First-principles data

With rev-vdW-DF2, we obtain for AlMeCl2 adsorbed on bare Ru(0001) (not dissociated, surface concentration 0.99E14 cm-2) (remark: at best metastable, as a reacted form is lower in r2SCAN+rVV10) a minimum Al-Ru distance between adsorbate Al and surface Ru of 2.54 Å.